Computed values

MnSeTe4Zn4 (space group I-4, No. 82) was studied in hybrid DFT (HSE06), where its theoretical smallest valence-to-conduction band separation at the same k-point equals 2.44 eV and its theoretical E_g (with SOC) equals 2.25 eV. Within hybrid DFT (HSE06), S2SeY2 (space group Immm, No. 71) is found to have a theoretical smallest valence-to-conduction band separation at the same k-point of 3.15 eV. Within hybrid DFT (HSE06), HfZr2N4 (space group Cmcm) is found to have a theoretical smallest valence-to-conduction band separation at the same k-point of 0.99 eV, a D_calc of 8.21 g/cm³ and an energy above the lowest-energy combination of other phases of 58 meV atom⁻¹. Within hybrid DFT (HSE06), F4MgSn (space group C2, No. 5) is found to have a theoretical smallest valence-to-conduction band separation at the same k-point of 4.49 eV and a theoretical E_g (with SOC) of 4.42 eV.